OFR2 predicts that Zr2CoNiSi2 [C2/m] (uniaxial strain ∥ [100]: -0.75%) has a theoretical band gap of 0.0 eV.

DFT-PBEsol gives Li2SrGeSe4 [I-42m] (under 1.5 GPa pressure) an effective mass of electrons of 0.35 mₑ.